Within r2SCAN+D3(BJ), monoclinic Cs2Na3LiBiAs (Pm, no. 6) (remark: without LO-TO splitting) is found to have a highest optical phonon frequency at Γ of 286 cm^-1.
Within r2SCAN meta-GGA, orthorhombic Sc2InYN4 (Cmmm, no. 65) is found to have a compression modulus of 192 GPa.
Within vdW-DF-cx, tetragonal Ni2Sn (P4/nmm, no. 129) is found to have a computed Eg of 0.0 eV.
Within MACE-MPA-0 (machine-learned potential), tetragonal BaSr3Te4 (P4/mmm, no. 123) is found to have a GH of 20.83 GPa, a Young's modulus E in the Hill approximation of 51.55 GPa, an elastic stiffness c11 of 58.67 GPa, an elastic stiffness c12 of 28.54 GPa, an elastic stiffness c13 of 10.71 GPa and an elastic stiffness c33 of 77.40 GPa.
Within r2SCAN meta-GGA, rhombohedral Cd4MgS4Se (R3m, no. 160) (+2.4% equibiaxial strain in (11-20)) is found to have a volume of 26 Å^3/atom.
Within AM05, orthorhombic CuSbS (Pmn21, no. 31) is found to have a near-Fermi-level density of states (DOS, window half-width ≈ 0.2 eV) of 0.340 states/eV per atom.
Within DFT (PBEsol), orthorhombic GaAlBN3 (Imm2, no. 44) is found to have an E_form of -0.9 eV atom⁻¹.
tetragonal BaTiN2 (P4/nmm, no. 129) was studied in DFT (PBEsol), where its lowest q = 0 optical phonon frequency ν_opt (minus sign if imaginary) equals 81.64 cm^-1.